DFT results

| Crystal | System | Method | Remark | Result |
|---|---|---|---|---|
| HfO2:Sc (6.25 cat%) in the monoclinic P21/c phase with compensating V_O on 1.56% of sites | epitaxially strained to the (111) plane of the polar phase at +2% biaxial strain, in its own lowest-energy orientation, single Hf30Sc2O63 SQS | r2SCAN+rVV10 | - | ECN of Sc 6.1; average bond length of Sc 2.123 angstrom; ECN of Hf 6.6; average bond length of Hf 2.120 angstrom; ECN of O 3.4; average bond length of O 2.118 angstrom |
| loss of Br⁻ from MoBr2(CO)3 on gas-phase electron attachment to leave neutral MoBr(CO)3 | - | r2SCAN-D4//ωB97X-D3(BJ) | not checked against measurements; a ground state's spin is unsure | E_th (thermochemical, 0 K) -0.70 eV |
| dissociation of gaseous ZnH(NH2) into ZnH and NH2 | - | PBE0-D3(BJ)//ωB97X-D3(BJ) | not checked against measurements | bond cleavage energy at 0 K 3.47 eV |
| elementary step SiH2I2* + * → SiH2I* + I* on Cu(111) | - | RPBE//rev-vdW-DF2 | an adsorbate has partly split; it probably has a faster way to split | activation energy (E_a) relative to the adsorbed reactant state 0.01 eV |